Computed values

RuO$_4$ on the hydroxylated (001) facet of monoclinic-phase HfO$_2$ bearing 7.6 bridging OH nm⁻², intact molecule, surface coverage 0.95 nm^-2 | r²SCAN+rVV10 | slab deformation energy 0.20 eV | E$_{def}$(adsorbate) 0.21 eV | interaction energy of adsorbate and substrate frozen in their adsorbed geometries -1.17 eV | nonlocal dispersion contribution to the adsorption energy -0.35 eV | ΔZPE of adsorption 0.03 eV | top harmonic vibrational wavenumber of the adsorbate 976 1/cm